First-principles data

IrNi2 (Immm) / r2SCAN / formation energy from the elements 0.0 eV atom⁻¹
Mo2Ge2C (P63/mmc) / r2SCAN / calculated VBM–CBM gap 0.0 eV